KAuAmSe3 (Cmcm) by r2SCAN+rVV10 => magnetization M 0.00 μB/atom
VMoAs2 (Pmc2_1) by r2SCAN => magnetization M 0.00 μB/atom
CoRh4Pt (P4/mmm) by r2SCAN => magnetization M 0.63 μB/atom
RhIrTaO6 (P4_2nm) by r2SCAN => magnetization M 0.11 μB/atom